Compound	Symmetry	Case	Functional	Remark	Result
Ti₄NO	No. 10	-	MACE-MPA-0 (machine-learned potential)	-	Hill shear modulus 88.73 GPa; VRH-averaged elastic modulus E 230.8 GPa; ν_VRH 0.300; longitudinal acoustic velocity (polycrystalline average) 7.887 km s⁻¹; transverse acoustic velocity v_T in polycrystalline form 4.214 km s⁻¹; Debye temperature from elastic constants 607.6 K
PtRh₄Ti	No. 216	-	DFT-HSE06	-	calculated electronic band gap 0.00 eV
Sn₂ZnBeAs₄	No. 121	-	WC	doubtful: the gap is so narrow that the bands may be crossed or inverted	calculated direct band gap 0.161 eV
MoPtNi2	I4/mmm	-	WC	doubtful: it includes the strain energy of another functional's geometry	ΔH_f -0.16 eV atom⁻¹
Al2BP2As	P3m1	+1% biaxial strain in the (0001) plane	PBEsol on HSE06 bands with spin–orbit coupling	-	directionally averaged electron mobility at 300 K 432.8 cm²/Vs; mean electron mobility in the plane of strain at 300 K 425.7 cm²/Vs; 300 K electron mobility, perpendicular to the plane of strain 447.0 cm²/Vs; μ_h (300 K, directional average) 268.0 cm²/Vs; μ_h (strain-plane average, 300 K) 370.5 cm²/Vs; hole drift mobility perpendicular to the plane of strain (T = 300 K) 63.03 cm²/Vs
bismuth disulfide (BiS₂)	No. 2	-	DFT-r2SCAN	-	ε_∞ (isotropic average) 8.291; n_avg (long-wavelength limit, mean over directions) 2.879
ReB3	R-3m	-	HISS+SOC	-	average volume per atom 8.9 Å^3/atom
Hf4SnS6Se4	P3m1	-	rVV10	-	harmonic mean of the directional hole effective masses 0.330 mₑ
cubic rubidium hexafluorogermanate	No. 225	-	GLLB-SC	doubtful: the pseudopotential, basis or grid may have caused an error	electron effective mass 1.00 mₑ
ScYSi₂	No. 38	-	DFT-PBEsol	without LO-TO splitting	highest-frequency Γ mode without LO–TO splitting 377 cm^-1
Zr2AgCd	P4/mmm	-	DFT-r2SCAN	-	average volume per atom 20.5 Å^3/atom
Ag₅Cr	No. 65	-	DFT-r2SCAN	-	ΔH_f 0.11 eV atom⁻¹